Formula & Space group & Case & Functional & Remark & Result \\
\hline
O vacancy with 2 H atoms added near the interface between SiO₂ and the polar faces of Al₀.₂₅Ga₀.₇₅N & - & 1.0 Å into the a-SiO₂ layer from interface 1 with the (0001) metal face of Al₀.₂₅Ga₀.₇₅N & DFT (r2SCAN) & one site in one model; this method missed its lab check & Si–H separation at charge state +2 1.572 Å; silicon–hydrogen harmonic stretching wavenumber, charge state +2 1710 1/cm; anharmonic ν(Si-H), q = +2 1642 1/cm; harmonic Si-D bond-stretching wavenumber, charge state q = +2 1230 1/cm; anharmonic Si-deuterium stretching vibrational frequency in the +2 charge state 1194 1/cm \\
β-Si3N4(0001) with 6.0 NH2 and 6.0 NH per nm² & - & band of the symmetric N-H stretch of NH2 bonded to Hf (the lower in wavenumber of 2 such; one mode per cell) at the reacting site before the step N-HfCl(NH2)2* + NH3 → N-Hf(NH2)3* + HCl (earlier: HfCl4 binds at N-H and loses Cl as HCl, then NH3 replaces the grafted group's Cl with NH2, releasing HCl (twice)), 1.5 nm² cell & rev-vdW-DF2 & not checked against measurements & IR band intensity per simulation cell (electric field along the surface normal) 0.1 km/mol \\
gas-phase ligand exchange Ir(Me-amd)(CO)2 + Al(CH3)3 → Ir(CH3)(CO)2 + Al(Me-amd)(CH3)2 & - & Me-amd: N,N'-dimethylacetamidinate & ωB97M-V//ωB97X-D3(BJ) & - & Eckart tunneling correction factor for the highest transition state at 100 °C 1; Eckart tunneling correction factor for the highest transition state at 200 °C 1; Eckart tunneling correction factor for the highest transition state at 300 °C 1; Eckart tunneling correction factor for the highest transition state at 400 °C 1 \\
Cu & Fm-3m & cleavage through a sheet of Pd on Cu sites in the (100) plane, 3.92 Pd per nm² or 1 per 4 primitive cells of the plane, neutral cell, cut between atomic planes 1.79 Å apart, with Pd on the relaxed surface after cleaving & DFT (r2SCAN) & - & work function (of the face with Pd) 4.72 eV \\
Nb_1 on Ni(100) & - & - & r2SCAN+rVV10 & this method missed its lab check on metal adatoms & E_ads (vs. isolated atom, negative = bound) -5.972 eV \\
initially clean Al(110) with 26.7 O atoms added per nm² & - & recoil ejection of O from the surface, outward normal impulse on an outermost oxygen atom bound to the surface via 2 aluminum neighbors, 0.90 nm² simulation cell at 0 K & r2SCAN molecular dynamics & this method missed its lab check on differences between elements' cohesive energies & recoil energy threshold 10.3 eV; ratio of the recoil energy threshold to the removal energy with atoms held fixed 1.15 \\
anatase TiO₂ & - & nitrogen at the oxygen position adjacent to yttrium at the titanium position (N_O–Y_Ti), charge +1, spin 1/2, about Cs symmetry, nucleus: O with 3 Ti at 1.91 to 1.99 Å, 2.7 Å from the atom with the most spin, mean of 2 alike & DD-PBE0 on HSE06 geometries & the sign means little, as η is near 1 & eQV_zz/h at the ¹⁷O nucleus -0.91 MHz \\
InGaZnO₄ & No. 10 & lithium at the zinc position adjacent to lithium at the zinc position (Li_Zn–Li_Zn), ordered cations, spin moment of 0 μB in the 0 charge state and 1 μB in the -1 charge state, with the -1 state in a metastable geometry & DD-r2SCAN & one vibration describes it poorly; such values missed their lab check & effective mode energy in charge state 0, one-dimensional 0/-1 configuration coordinate 76 meV; effective mode energy in charge state -1, one-dimensional 0/-1 configuration coordinate 44 meV \\
amorphous Si₅₂N₅₆H₁₆ (a model of Si-rich SiN:H at 13 at.% H concentration) & - & reaction Si-H + HBr → Si-Br + H2 of one molecule with one Si-H bond, average of 3 typical bonds & r2SCAN+rVV10 & this method missed its lab check on reaction energies; the glass is a bond-switching model & net reaction energy (zero at infinitely separated molecule and glass, byproduct evolved as free gas, exothermic negative) -0.46 eV \\
SiO₂ & No. 92 & α-cristobalite, uniaxial tension along [001], other stresses relaxed & RPBE & past the first instability in r2SCAN & true stress in tension at 45% strain 49.3 GPa; true stress in tension at 46.2% strain 48.7 GPa; true stress in tension at 47.5% strain 47.2 GPa; true stress in tension at 48.8% strain 45.9 GPa; true stress in tension at 50% strain 44.3 GPa \\
beta-Ga₂O₃ & - & tin at the gallium position adjacent to a vacant gallium site (Sn_Ga–Va_Ga), charge -1, spin 1/2, on the Ga site with 4 O at a mean 1.84 Å and the Ga site with 4 O at a mean 1.84 Å, about Cs symmetry, nucleus: O with 2 Ga at 1.98 to 1.99 Å, with the most spin & hybrid DFT (HSE06) & this charge is never the stable one & ¹⁷O A-tensor eigenvalue of smallest magnitude 88.4 MHz; ¹⁷O A-tensor eigenvalue of intermediate magnitude 90.8 MHz; ¹⁷O HFC principal value Aii (greatest in magnitude) -317 MHz; core correction A1c to the ¹⁷O Fermi-contact hyperfine coupling 116 MHz \\
Si(110)/SiO₂ system & - & Si dangling bond (backed by three Si, a centre of the Pb family) with added F near the interface, 0.9 Å from interface 2 on the Si side & HISS & one site in one model; the site was built around H, so may be tight; a lower structure may be missing; not checked against measurements & passivation reaction energy referenced to molecular F₂ (EF at Si mid-gap, negative = exothermic) -4.76 eV; ΔE_pass (from HF, 1/2 H₂ released, EF at Si midgap, negative if exothermic) -1.72 eV \\